Calculated properties

| compound | case | method | remark | result |
|---|---|---|---|---|
| a-HfO$_2$ with OH at 6.7 per nm², then fluorine-substituted (F for OH, 5.0 per nm²) | recoil ejection of HfF from the surface, Hf at z$_{top}$ − 4.36 Å (z$_{top}$ = highest atom), HfF kicked as one unit along the outward normal with its shared ligands, bonded to the surface via 5 Hf-O and 1 F-Hf, A = 1.19 nm², T = 0 K, 26.71 eV recoil, single trajectory | r2SCAN molecular dynamics | may be off, as the trajectory didn't conserve energy well; a learned potential made the glass | gain in potential energy (at 241.3 fs) 15.82 eV; gain in potential energy (at 280 fs) 18.46 eV; gain in potential energy (at 322 fs) 18.82 eV; gain in potential energy (at 364 fs) 19.12 eV; gain in potential energy (at 410.5 fs) 18.86 eV |
| OH/H-terminated Si(100)-(2×1) (one of each per dimer, all OH on the same side of the row) after replacement of 3.4 OH per nm² by F | recoil ejection of SiF from the surface, 8.666 eV of recoil energy imparted along the outward normal to the entire SiF moiety, attached via 3 Si–Si bonds with its Si lying 1.51 Å beneath the topmost atom, 1.18 nm² simulation cell, 0 K, single run | r2SCAN molecular dynamics | - | gain in potential energy (at 100.3 fs) 6.65 eV; gain in potential energy (at 125.8 fs) 6.83 eV; gain in potential energy (at 155.8 fs) 6.89 eV |